DFT results

formula	case	method	remark	number of Bader electrons that the electrode gains from the defect	Bader charge of the C atom [e]
C at O's lattice site in an m-HfO2(010) stack between TiN(001) electrodes, excess O 3.7 nm⁻²	2.2 Å from the outermost electrode layer at interface 1, site with 2 Hf + 1 Ti nearest neighbours, areal density 9.4×10¹³ cm⁻²	HSE06	one site in one model	-0.49	-1.82